DFT results

Within SevenNet-l3i5 (machine-learned potential), the magnesium silver gallium selenide Mg2AgGaSe4 (I-42m) is found to have a compression modulus of 45 GPa.